Simulation summary

When SrAg2Au10 (space group Fmmm) is calculated with DFT-r2SCAN, the absorption of a small sphere in water (400 to 700 nm) is 29 μm²/μm³ and the absorption of a small sphere in water (700 to 1350 nm) is 3.2 μm²/μm³.
When Y2NiPt (space group Amm2) is calculated with DFT-r2SCAN, the absorption of a small sphere in water (400 to 700 nm) is 19 μm²/μm³ and the absorption of a small sphere in water (700 to 1350 nm) is 5.5 μm²/μm³.
We ran DFT-r2SCAN on Ni5Ga3 (space group Pbam) and found that its absorption of a small sphere in water (400 to 700 nm) is 23 μm²/μm³ and its absorption of a small sphere in water (700 to 1350 nm) is 4.0 μm²/μm³.
We ran DFT-r2SCAN on Ba2CuGa (space group P21/m) and found that its absorption of a small sphere in water (400 to 700 nm) is 22 μm²/μm³ and its absorption of a small sphere in water (700 to 1350 nm) is 6.4 μm²/μm³.
When Pd3Cu12Au (space group P4/mmm) is calculated with DFT-r2SCAN, the absorption of a small sphere in water (400 to 700 nm) is 21 μm²/μm³ and the absorption of a small sphere in water (700 to 1350 nm) is 3.9 μm²/μm³.
When ZrV6P4 (space group P-6m2) is calculated with DFT-r2SCAN, the absorption of a small sphere in water (400 to 700 nm) is 13 μm²/μm³ and the absorption of a small sphere in water (700 to 1350 nm) is 4.3 μm²/μm³.
We ran DFT-r2SCAN on LaCu4Ag8 (space group I4/mmm) and found that its absorption of a small sphere in water (400 to 700 nm) is 27 μm²/μm³ and its absorption of a small sphere in water (700 to 1350 nm) is 2.5 μm²/μm³.
When CaZr2Rh3 (space group P4/mmm) is calculated with DFT-r2SCAN, the absorption of a small sphere in water (400 to 700 nm) is 16 μm²/μm³ and the absorption of a small sphere in water (700 to 1350 nm) is 7.2 μm²/μm³.
We ran DFT-r2SCAN on Ca2Zn6Sn3 (space group P-62m) and found that its absorption of a small sphere in water (400 to 700 nm) is 7.9 μm²/μm³ and its absorption of a small sphere in water (700 to 1350 nm) is 3.8 μm²/μm³.
We ran DFT-r2SCAN on CaAl2Si2 (space group P-3m1) and found that its absorption of a small sphere in water (400 to 700 nm) is 5.0 μm²/μm³ and its absorption of a small sphere in water (700 to 1350 nm) is 0.90 μm²/μm³.
We ran DFT-r2SCAN on Cu3Sb (space group P63/mmc) and found that its absorption of a small sphere in water (400 to 700 nm) is 16 μm²/μm³ and its absorption of a small sphere in water (700 to 1350 nm) is 3.1 μm²/μm³.
We ran DFT-r2SCAN on Ta6MoCr (space group I4/mmm) and found that its absorption of a small sphere in water (400 to 700 nm) is 13 μm²/μm³ and its absorption of a small sphere in water (700 to 1350 nm) is 5.4 μm²/μm³.